According to DFT-PBE, Sc<sub>3</sub>MnSi<sub>6</sub> (Cmcm, no. 63) has a crystallographic density D<sub>x</sub> of 3.67 g/cm³, an E<sub>hull</sub> (compound itself excluded from the hull) of 28 meV per atom, an E<sub>coh</sub> of 4.95 eV atom⁻¹ and a DOS at the Fermi level of 0.37 per eV per atom.